Calculated properties

With HSE06, we obtain for MgZnPb6S6Se2 (space group Imm2) an E_f of -0.6 eV/atom.